DFT results

A-lanthana, pair made of substitutional F on the O site and substitutional Zr on the La site, charge +1, spin 1/2, on the O site with 6 La at a mean 2.73 Å, about C1 symmetry, nucleus: Zr with 5 O at 2.06 to 2.16 Å, part of the defect and with the most spin by r2SCAN on HSE06 geometries (remark: not checked against measurements) => quadrupole coupling eQVzz/h of ⁹¹Zr -69.1 MHz
interstitial H in amorphous In-Mg oxide (In:Mg = 5:1) by HSE06 (remark: a learned potential made the glass; not checked against measurements; leaves out levels buried in the valence band; some of its traps are shallow in r2SCAN, and may ionise in a larger cell) => standard deviation over sites of the filled Kohn-Sham defect level (charge -1, as a hydroxyl beside two trapped electrons) 0.40 eV
Hf(NH)I3(a) → Hf(NH)I2(a) + I(a) on HfN(100)-Hf/N by rev-vdW-DF2 => Hf-I distance in the transition state (breaking bond) 5.18 Å, magnitude of the transition state's imaginary frequency (rigid slab) 13 cm-1, net Bader charge on the adsorbate in the transition state -1.15 e, zero-point correction to the forward barrier -0.01 eV
molybdenum phosphide (MoP) [P-6m2], Au_i diffusion by RPBE on r2SCAN geometries (remark: not checked against measurements) => migration barrier (within the (001) plane) 1.24 eV, migration barrier (in all three dimensions) 2.02 eV, solution energy at the highest saddle (against bulk Au) 8.13 eV, energy of the true interstitial above the lowest form, where it takes a host atom's site 0.47 eV, migration barrier as a true interstitial, never resting on a host atom's site 1.55 eV
α-cristobalite SiO2(101) surface with 4.9 single silanol groups per nm², band of the antisymmetric C-H stretch of CH3 bonded to N (the lower in wavenumber of 2 such; 6 modes per cell) at the reacting site after the step Ge-O-H* + Hf(NMe2)4 → Ge-O-Hf(NMe2)3* + HNMe2 (earlier: GeCl4 binds at O-H and loses Cl as HCl, then H2O replaces the grafted group's Cl with OH, releasing HCl (three times)), slab model with a cell area of 1.6 nm² by r2SCAN+rVV10 (remark: such values missed their lab check in r2SCAN+rVV10; the product may have lower forms) => harmonic wavenumber (intensity-weighted mean) 2975 cm-1, anharmonic wavenumber (Morse estimate) 2845 cm-1, harmonic wavenumber with D in place of H 2203 cm-1
a single Sn adatom at a B step (with a triangular microfacet) of Ti(0001) by RPBE (remark: the same calculation in r2SCAN+rVV10 missed its lab check on metal adatoms; the adatom is metastable, as it's lower once it enters or rearranges the surface) => adsorption energy at the step's foot, from the free atom (negative if bound) -4.265 eV
SiCl2(ads) → SiCl(ads) + Cl(ads) on Mo3Si(110) (Si termination, O precoverage 11.8 nm⁻²), periodic surface cell of 1.35 square nanometres by RPBE//rev-vdW-DF2 (remark: the layer has a lower arrangement that the search missed; the saddle has no imaginary mode on a rigid slab; the surface itself rearranges; the layer rearranges into a higher form than its reference, and a lower one may exist) => energy of the transition state less that on the clean surface, both relative to the gas 0.94 eV
wurtzite zinc(II) oxide [P63mc], substitutional Mo on the Zn site, charge +3, spin 1/2, about Cs symmetry, nucleus: O with 3 Zn at 1.95 to 1.98 Å and 1 Mo at 2.16 Å, 2.16 Å from the atom with the most spin by r2SCAN on HSE06 geometries (remark: the sign means little, as η is near 1) => quadrupole coupling eQVzz/h of ¹⁷O 0.34 MHz
twin boundary on the (43-74) plane of WC-type TaN by PBEsol + Landauer transport (remark: the same calculation in r2SCAN missed its lab check on pure metals' clean boundaries; a lower structure may exist; sensitive to the cell, as the crystal has few channels; its magnetic state is unsure) => specific resistance 24.7 fΩ m², mean electron reflection probability 51.4 %, Landauer conductance per area 0.02076 ×10¹⁵ S/m²
wurtzite AlN [P63mc], Zr on Al's site, charge -1, spin 1, about C3v symmetry, nucleus: Zr with 5 N at 2.14 to 2.66 Å, part of the defect and with the most spin by DD-PBE0 on HSE06 geometries (remark: not checked against measurements) => quadrupole coupling eQVzz/h of ⁹¹Zr -17.7 MHz
amorphous multicomponent oxide with In, Ga and Zn cations in a mole ratio of 3:2:1, O atom (of a hydroxyl; neighbours Ga at 2.02 Å (which has 5 O), In at 2.17 Å (6 O), In at 2.21 Å (6 O); H at 0.994 Å; 0.99 Å from the defect) at interstitial H (charge +1; as a hydroxyl; nearest metals Ga at 2.4 Å, Ga at 2.6 Å, Ga at 2.6 Å, In at 2.6 Å and In at 2.9 Å) by HSE06 ΔSCF on r2SCAN geometries (remark: a learned potential made the glass; without the cell's charged background, about 0.2 eV higher per unit of positive charge) => core-level O 1s binding-energy shift (relative to its element's mean in the defect-free film) 1.88 eV
bare (1-102) surface of α-Al2O3, ordered monolayer of the thiol C18H38S (R-SH → RS* + H*, R = octadecyl, H* on a surface anion), 4.11 molecules/nm², 1 per cell by r2SCAN+rVV10 on rev-vdW-DF2 geometries (remark: not checked against measurements) => reaction energy per molecule (from the uncoated surface and the gas, negative if favourable) -3.14 eV
Ge(110):Cl, neutral Se atom on Ge's site, 1.36 nm² simulation cell by rev-vdW-DF2//r2SCAN+rVV10 (remark: r2SCAN+rVV10 missed its lab check; includes the strain of a crowded layer; the dopant has lost some of that site's bonds) => segregation energy from the sixth atomic layer to the second atomic layer (negative if favourable) -1.19 eV
monoclinic gallium(III) oxide, substitutional vanadium on the Ga site, charge +1, spin 1/2, on the Ga site with 6 O at a mean 2.00 Å, about Cs symmetry, nucleus: Ga with 4 O at 1.83 to 1.88 Å, 3.47 Å from the atom with the most spin, mean of 2 alike by r2SCAN on HSE06 geometries (remark: the isotropic part lacks core polarization; in a test radical the isotropic part was over 25% off the all-electron value) => isotropic ⁶⁹Ga hyperfine coupling a 6.68 MHz, axial ⁶⁹Ga hyperfine coupling b (A∥ = a + 2b) 0.63 MHz
(001)-oriented Si with an otherwise H-saturated 2×1 surface reconstruction, reaction F* + H* → HF(g) (recombinative desorption) at facing atoms of two dimer rows (Si-F and Ge-H), computational cell spanning 2.36 nm^2 by HSE06-D3(BJ)//r2SCAN+rVV10 with a ωB97M-V cluster correction (remark: r2SCAN+rVV10 missed its lab check on barriers; a state with two lone dangling bonds may have a lower, spin-polarized form) => activation barrier 3.16 eV, reverse barrier (from the adsorbed products) 0.12 eV
diamond cubic silicon [Fd-3m], interstitial Si, total magnetic moment 0 μB for q = 0 and 1 μB for q = -1 by r2SCAN (remark: one charge would lose its carrier to a band; such values missed their lab check) => emission width at 0 K (hole capture at charge -1) 0.08 eV
o-hafnia [Pca21], pair made of substitutional N on the O site and substitutional N on the O site, charge -1, spin 1/2, on the O site with 3 Hf at a mean 2.10 Å and the O site with 4 Hf at a mean 2.18 Å, about C1 symmetry, nucleus: Hf with 6 O at 2.02 to 2.24 Å and 1 N at 2.17 Å, 2.17 Å from the atom with the most spin by HSE06 (remark: this charge is never the stable one; the electron may be partly the host's own) => net spin on the atom (in its Voronoi cell) -0.002 electrons, net s spin on the atom (in its PAW sphere) -0.001 electrons, net d spin on the atom (in its PAW sphere) -0.005 electrons
gaseous Ir(CH3O)3F3 by ωB97M-V//ωB97X-D3(BJ) => ground-state spin multiplicity 4
calcium fluoride (CaF2) [Fm-3m], pair made of substitutional Na on the Ca site and an interstitial H atom, most stable configuration of each charge state by DD-r2SCAN (remark: not checked against measurements) => lowest principal value of the elastic dipole (positive if it expands the crystal) (charge 0) -0.3 eV, middle principal value of the elastic dipole (positive if it expands the crystal) (charge 0) 1.3 eV, highest principal value of the elastic dipole (positive if it expands the crystal) (charge 0) 5.3 eV
Si2N2O [Cmc21], N on O's site next to interstitial H, in its lowest form at each charge by HSE06 (remark: the pair may not be bound; not checked against measurements) => relaxation volume (charge -2, Fermi level at the valence band top) 10.5 Å³, relaxation volume (charge -2, Fermi level at the conduction band bottom) -8.0 Å³, slope of the formation energy with tensile biaxial strain in the (001) plane (charge -2, Fermi level at the valence band top) -220 meV/%, slope of the formation energy with tensile strain under uniaxial stress along [100] (charge -2, Fermi level at the valence band top) -177 meV/%
amorphous In-Ga oxide (In:Ga = 1:2), O atom (bonded to 2 In and 1 Ga; 3.50 Å from the defect) at an O vacancy holding one H (charge -1; as H on metal; the missing O was bonded to 2 In and 1 Ga; nearest metals In at 1.6 Å, Ga at 1.8 Å, In at 2.5 Å, Ga at 3.1 Å and Ga at 3.3 Å) by HSE06 on r2SCAN geometries (remark: such values missed their lab check; a learned potential made the glass; metals trap two of the electrons, and in HSE06 such forms are almost never as stable as charge +1) => quadrupole coupling C_Q of ¹⁷O 5.63 MHz
2H-molybdenum disulphide, pair made of substitutional C on the S site and substitutional Cl on the S site, 2H, expt. lattice, q = 0, defect point group C_3v by r2SCAN => mean distance from C to 3 Mo neighbours (for the defect's C) 2.017 Å, net spin moment 1 μB
aqueous [Ru(C2H6O7P2)(H2O)4] complex, octahedral, singlet, ligand bound by 2 phosphoryl O, protonated at alcohol O and phosphoryl O ×2; ligand, in any protonation state: 1-hydroxyethane-1,1-diphosphonate by ωB97M-V/SMD//B3LYP-D4 with no outer waters => intrinsic atomic orbital charge on Ru 0.90 e, intrinsic atomic orbital charge on the 1-hydroxyethane-1,1-diphosphonate ligand -1.41 e, mean intrinsic atomic orbital charge per water ligand 0.13 e, intrinsic atomic orbital charge on the most positive H 0.435 e
pristine Ge(001)(2×1), band of the Ge-H stretch of GeH bonded to three Ge (one mode per cell) at the reacting site after the step GeH4(g) → GeH3* + H* (at the two atoms of one dimer (bare Ge and bare Ge)), slab model with a cell area of 2.6 nm² by PBEsol (remark: the product may have lower forms) => mean length of the stretching bonds 1.554 Å